Calculated properties

## Rb2Pa(IO3)6 [R-3]
r²SCAN results
electron effective mass in the ab plane: 1.3 m_e
m$_e$*[001]: 1.3 m_e

## Zr$_3$SnO$_8$ [I$\bar{4}$2m]
r²SCAN results
electron effective mass in the ab plane: 1.4 m_e
m$_e$*[001]: 1.1 m_e

## Na5TcO4F2 [Amm2]
r²SCAN results
electron effective mass along a: 3.5 m_e
m$_e$*[010]: 5.8 m_e
m$_e$*[001]: 5.9 m_e

## NaSb3F10 [P63]
r²SCAN results
electron effective mass in the ab plane: 2.2 m_e
m$_e$*[001]: 3.1 m_e

## Cs$_2$HfBr$_4$F$_2$ [I4/mmm]
r2SCAN+rVV10 results
electron effective mass in the ab plane: 1.1 m_e

## TlCd2InCl8 [C2/m]
r2SCAN+rVV10 results
m$_e$*[010]: 0.47 m_e
m$_e$* (11° from [101]): 0.71 m_e
m$_e$* (6° from [10$\bar{1}$]): 1.4 m_e

## SrCaOTe [P4/nmm]
r²SCAN results
electron effective mass in the ab plane: 0.25 m_e
m$_e$*[001]: 1.4 m_e

## Li$_2$ScGaBr$_6$ [R3]
r2SCAN+rVV10 results
electron effective mass in the ab plane: 3.7 m_e
m$_e$*[001]: 3.2 m_e

## KCo$_2$ScF$_8$ [C2/m]
r2SCAN+U results
m$_e$*[010]: 14 m_e

## RbKHfO$_3$ [C2/c]
r²SCAN results
m$_e$*[010]: 0.45 m_e
m$_e$* (4° from [101]): 0.48 m_e
m$_e$* (9° from [10$\bar{1}$]): 0.50 m_e

## RaNiH$_6$ [R$\bar{3}$m]
r²SCAN results
electron effective mass in the ab plane: 0.52 m_e
m$_e$*[001]: 0.51 m_e

## AgSbSe$_2$F$_6$ [C2/c]
r²SCAN results
effective mass of electrons at an angle of 2° to the crystallographic c axis: 1.0 m_e
electron effective mass at 2° from the normal to the bc plane: 2.8 m_e
m$_e$*[010]: 3.3 m_e

## Cu2ZnZrS4 [I-42m]
r²SCAN results
electron effective mass in the ab plane: 0.73 m_e
m$_e$*[001]: 21 m_e

## Ba$_5$SnS$_6$ [C2/m]
r2SCAN+rVV10 results
effective mass m$_n$* for electrons 18° away from the a axis: 0.46 m_e
m$_e$*[010]: 0.47 m_e
electron effective mass m$_e$* at 18° from the (001) normal: 0.47 m_e

## C$_{14}$H$_{19}$IN$_2$ [P$\bar{1}$]
r2SCAN+rVV10 results
m$_e$* (14° from [110]): 7.5 m_e
m$_e$* (19° from [1$\bar{1}$0]): 14 m_e
electron effective mass m$_e$* at 18° from the (001) normal: 33 m_e

## SrCdIn2Cl6 [P4mm]
r2SCAN+rVV10 results
electron effective mass in the ab plane: 0.61 m_e
m$_e$*[001]: 0.56 m_e